[Ce(C2O4)3(H2O)2]³⁻(aq), dodecahedral, doublet, ligand bound by 6 carboxyl O; ligand, in any protonation state: oxalate
functional: ωB97M-V/SMD//B3LYP-D4 with 12 explicit outer waters
Σq_IAO(outer H2O): -0.53 e